Task: estimate the PET-OMAD-S (machine-learned potential) result for GaAlB2N4 (#160).
Answer: compression modulus 249 GPa

Q: What does PBEsol give for Y2CuAgC (#123)?
A: The compression modulus is 102 GPa.